First-principles data

Q: What does r²SCAN on HSE06 geometries give for Sn on Zn's site next to a vacancy of Zn in wurtzite ZnO (P63mc) (charge +1, spin 1/2, about C1 symmetry, nucleus: Zn with 4 O at 1.94 to 2.00 Å, 2.0 Å from the atom with the most spin)?
A: The ⁶⁷Zn quadrupolar coupling constant C_Q is 12.2 MHz and the Voronoi atomic spin population ρ is 0.013 electrons.